DFT results

## GaB4P5 (Cm), +2.4% (001) biaxial strain
LAK results
directional harmonic mean hole mass ⟨1/m_h*⟩⁻¹: 0.326 mₑ

## Si3GeN4SeO (P1), -1.5% (100) biaxial strain
PBE+D3(BJ) results
remark: doubtful
directional harmonic mean hole mass ⟨1/m_h*⟩⁻¹: 2.969 mₑ

## Pb2HfTiO6 (Fm-3m), -1% (001) biaxial strain
mBJ results
directional harmonic mean hole mass ⟨1/m_h*⟩⁻¹: 0.539 mₑ

## SiO2 (P6222), +2.25% shear strain between [1-100] and [11-20]
PBEsol results
remark: doubtful
directional harmonic mean hole mass ⟨1/m_h*⟩⁻¹: 3.014 mₑ

## Na2Si2O5 (Ccc2), (001) in-plane biaxial strain of +1%, no out-of-plane cell relaxation
r2SCAN results
remark: doubtful
directional harmonic mean hole mass ⟨1/m_h*⟩⁻¹: 3.891 mₑ

## Zr3N2O3 (Cmc2_1), -0.75% (001) biaxial strain
r2SCAN results
directional harmonic mean hole mass ⟨1/m_h*⟩⁻¹: 1.891 mₑ
E(ε) − E(0): 2.086 meV/atom
average in-plane stress (σ_xx + σ_yy)/2 (tensile > 0): -2.884 GPa

## K4ZnP2 (R-3m), strained +3% in shear between [0001] and [1-100]
r2SCAN results
remark: doubtful
directional harmonic mean hole mass ⟨1/m_h*⟩⁻¹: 2.684 mₑ

## GeSe, freestanding sheet
LAK results
directional harmonic mean hole mass ⟨1/m_h*⟩⁻¹: 0.289 mₑ